Calculated properties

Within rev-vdW-DF2, the band of the O-H stretch of weakly hydrogen-bonded OH bonded to two Zr (one mode per cell) at the reacting site after the step O-H* + MoO2Cl2 → O-MoO2Cl* + HCl on hydroxylated m-ZrO₂(1̄11) with 4.5 bridging OH/nm² (supercell cross-section 1.3 nm²) (remark: the product may have lower forms) is found to have a mean length of the stretching bonds of 0.980 Å.